At the PBEsol on HSE06 geometries level, F$_{O}$–La$_{Hf}$ in ordered Hf$_{0.5}$Zr$_{0.5}$O$_2$ in Pc (polar orthorhombic phase, Hf and Zr in alternate (001) planes, charge -1, spin 1/2, on the O site with 1 Hf and 2 Zr at a mean 2.11 Å, about C1 symmetry, nucleus: Zr with 6 O at 2.10 to 2.40 Å and 1 F at 2.16 Å, with the most spin) (remark: hardly checked against measurements for such a metal; the orbital term is left out, and may be large; the isotropic part lacks core polarization) shows an axial hyperfine parameter b of ⁹¹Zr (defined by A∥ = a + 2b) of -12.1 MHz.
According to PBEsol on HSE06 geometries, Mg$_{Zr}$–Si$_{Zr}$ in baddeleyite (ZrO$_2$) (charge -1, spin 1/2, about C1 symmetry, nucleus: Zr with 7 O at 2.09 to 2.19 Å, 2.09 Å from the atom with the most spin) (remark: this charge is never the stable one; the isotropic part lacks core polarization) has an axial hyperfine parameter b of ⁹¹Zr (defined by A∥ = a + 2b) of 0.26 MHz.